Compound  Symmetry  System  Functional  Remark  Result
MoSi2  -  [1-11] step on the (110) surface, C11b structure, unreconstructed, one layer high, from the vicinal (2 1 -1) surface with terraces 5.9 Å wide, lowest-energy edge termination in PBEsol at midway chemical potentials, whose least coordinated atom is Si with 5 neighbours, stoichiometric  PBEsol  the same calculation in r2SCAN+rVV10 missed its lab check  step energy per repeat unit along the edge 561 meV; step line energy 124.3 meV/Å
Mo  Im-3m  step along [01-1] (that of faces tilted towards (111)) on the (211) surface, unreconstructed, one layer high, from the vicinal (533) surface with terraces 14.4 Å wide  PBEsol  the same calculation in r2SCAN+rVV10 missed its lab check; not converged with the slab's thickness or the k-mesh; depends on the convention for the terraces' area, here their perpendicular projection  step energy per repeat unit along the edge 339 meV; step line energy 76.7 meV/Å
Ir  Fm-3m  non-close-packed step running along [11-2] on the (111) surface, unreconstructed, monatomic step, from vicinal (465), terrace width 13.6 Å  r2SCAN+rVV10 on rescaled PBEsol geometries  this method missed its lab check  step energy per repeat unit along the edge 1405 meV; step line energy 298.1 meV/Å
Cu  Fm-3m  [011] step on the (100) surface, unreconstructed, monatomic step, from vicinal (7 -1 1), terrace width 8.8 Å  PBEsol  the same calculation in r2SCAN+rVV10 missed its lab check  step energy per repeat unit along the edge 166 meV; step line energy 65.6 meV/Å
NiAl  Pm-3m  step along [010] on the Al-terminated (100) surface, 1 ML step without reconstruction, from vicinal (501) (w_terrace = 14.3 Å), 2nd most stable step-edge termination at mid-range μ in PBEsol, CN_min = 6 (Al), ΔN_Al = +0.5 per period referenced to bulk and terraces  r2SCAN+rVV10 on rescaled PBEsol geometries  this method missed its lab check; may include a rearrangement that the flat terrace's cell can't make  formation energy per step period at the center of the chemical potential range bounded by the pure elements 561 meV; step energy per unit length at chemical potentials midway between the pure-element limits 196.5 meV/Å; step formation energy per period in the Ni-rich limit (μ_Ni of pure Ni) 906 meV; step formation energy per period in the Al-rich limit (μ_Al of pure Al) 217 meV
WSi2  -  [1-10] step on the (110) surface, C11b structure, unreconstructed, one layer high, from the vicinal (1 1 -1) surface with terraces 7.8 Å wide, second lowest-energy edge termination in PBEsol at midway chemical potentials, whose least coordinated atom is Si with 5 neighbours, stoichiometric  LDA on rescaled PBEsol geometries  the same calculation in r2SCAN+rVV10 missed its lab check; the unreconstructed terrace may be unstable against steps  step energy per repeat unit along the edge 609 meV; step line energy 134.9 meV/Å
Ru  P63/mmc  [0001] step on the (10-10) surface, single-height step modelled by the stepped (6-1-50) surface without reconstruction, terraces 14.8 Å across ending in two closely spaced planes, edge termination most favoured by PBEsol, whose most undercoordinated atom is 7-coordinate Ru  LDA on rescaled PBEsol geometries  the same calculation in r2SCAN+rVV10 missed its lab check  step energy per repeat unit along the edge 1130 meV; step line energy 267.7 meV/Å
RuAl  Pm-3m  [1-11] step on the (110) surface, unreconstructed, monatomic step, from vicinal (5 4 -1), terrace width 10.9 Å  LDA on rescaled PBEsol geometries  the same calculation in r2SCAN+rVV10 missed its lab check  step energy per repeat unit along the edge 829 meV; step line energy 161.7 meV/Å
Ta  Im-3m  [1-11] step on the (110) surface, unreconstructed, monatomic step, from vicinal (4 3 -1), terrace width 9.4 Å  r2SCAN+rVV10 on rescaled PBEsol geometries  this method missed its lab check; run without spin, though a magnetic state lies lower  step energy per repeat unit along the edge 551 meV; step line energy 192.6 meV/Å
Rh  Fm-3m  A-type step on the (111) surface, unreconstructed, monatomic step, from vicinal (112), terrace width 6.2 Å  RPBE on rescaled PBEsol geometries  the same calculation in r2SCAN+rVV10 missed its lab check  step energy per repeat unit along the edge 454 meV; step line energy 167.0 meV/Å
TiN  Fm-3m  open step along [11-2] on the N-ended (111) surface, unreconstructed, one layer high, from the vicinal (375) surface with terraces 7.4 Å wide, second lowest-energy edge termination in PBEsol at midway chemical potentials, whose least coordinated atom is N with 2 neighbours, stoichiometric  LDA on rescaled PBEsol geometries  the same calculation in r2SCAN+rVV10 missed its lab check; may include a rearrangement that the flat terrace's cell can't make; the unreconstructed terrace may be unstable against steps  step energy per repeat unit along the edge 1018 meV; step line energy 198.8 meV/Å
NiSi2  -  A step (close-packed, with a square microfacet) on the (111) surface, fluorite structure, unreconstructed, terrace ending in a whole Si-Ni-Si layer, one layer high, from the vicinal (113) surface with terraces 5.5 Å wide, lowest-energy edge termination in PBEsol at midway chemical potentials, whose least coordinated atom is Si with 5 neighbours, stoichiometric  RPBE on rescaled PBEsol geometries  the same calculation in r2SCAN+rVV10 missed its lab check  step energy per repeat unit along the edge 494 meV; step line energy 127.5 meV/Å
Al3Sc  -  non-close-packed step running along [11-2] on the (111) surface, L12 structure, unreconstructed, one layer high, from the vicinal (132) surface with terraces 5.8 Å wide, lowest-energy edge termination in PBEsol at midway chemical potentials, whose least coordinated atom is Sc with 6 neighbours, with 0.33 more Sc atoms per period than the crystal and its terraces would have  r2SCAN+rVV10 on rescaled PBEsol geometries  this method missed its lab check  formation energy per step period at the center of the chemical potential range bounded by the pure elements 1316 meV; step energy per unit length at chemical potentials midway between the pure-element limits 131.7 meV/Å; step formation energy per period in the Al-rich limit (μ_Al of pure Al) 1642 meV; step formation energy per period in the Sc-rich limit (μ_Sc of pure Sc) 991 meV
W  Im-3m  [1-11] step on the (110) surface, unreconstructed, monatomic step, from vicinal (6 5 -1), terrace width 14.2 Å  PBEsol  the same calculation in r2SCAN+rVV10 missed its lab check  step energy per repeat unit along the edge 569 meV; step line energy 208.2 meV/Å
CoSi2  -  non-close-packed step running along [11-2] on the (111) surface, cubic fluorite, unreconstructed, terrace termination: full Si-Co-Si layer, step height: one layer, vicinal plane: (153), terrace width: 5.6 Å, edge: second lowest in PBEsol energy at midpoint μ, least coordinated edge atom: Si (CN 5), edge composition: stoichiometric  LDA on rescaled PBEsol geometries  the same calculation in r2SCAN+rVV10 missed its lab check  step energy per repeat unit along the edge 2006 meV; step line energy 309.8 meV/Å
Al  Fm-3m  A-type step on the (111) surface, unreconstructed, monatomic step, from vicinal (557), terrace width 13.9 Å  RPBE on rescaled PBEsol geometries  the same calculation in r2SCAN+rVV10 missed its lab check  step energy per repeat unit along the edge 210 meV; step line energy 73.1 meV/Å
Co  P63/mmc  close-packed steps (A and B in turn) on the (0001) surface, unreconstructed, one layer high, from the vicinal (01-16) surface with terraces 6.4 Å wide, mean of two alternating steps  PBEsol  the same calculation in r2SCAN+rVV10 missed its lab check  step energy per repeat unit along the edge 475 meV; step line energy 193.6 meV/Å
Pb  Fm-3m  B-steps, running along a close-packed direction with triangular microfacets, on the (111) surface, unreconstructed, monatomic step, from vicinal (332), terrace width 16.1 Å  r2SCAN+rVV10 on rescaled PBEsol geometries  this method missed its lab check; not converged with the slab's thickness or the k-mesh  step energy per repeat unit along the edge 110 meV; step line energy 31.4 meV/Å
Ag  Fm-3m  [001] step on the (110) surface, unreconstructed, monatomic step, from vicinal (650), terrace width 15.8 Å  LDA on rescaled PBEsol geometries  the same calculation in r2SCAN+rVV10 missed its lab check; not converged with the slab's thickness or the k-mesh  step energy per repeat unit along the edge 125 meV; step line energy 31.2 meV/Å